Task: estimate the HSE06 result for Hg3NpSe2Cl6 in C2/m.
Answer: calculated direct band gap 2.99 eV

Q: What does HSE06 give for tetragonal Ba3 Br4 F4 Pb1 in P4mm, tetragonal?
A: The calculated direct band gap is 4.96 eV, the calculated E$_{gap}$ with SO coupling is 4.23 eV and the calculated minimum direct band gap with spin-orbit coupling is 4.38 eV.

Q: What does HSE06 give for tetragonal Cd3 Ge1 O5 in P4/nmm, tetragonal?
A: The calculated direct band gap is 1.95 eV and the calculated E$_{gap}$ with SO coupling is 1.95 eV.

Task: estimate the r²SCAN result for orthorhombic Ba1 F7 Mg2 in Cmmm, orthorhombic.
Answer: calculated direct band gap 0.55 eV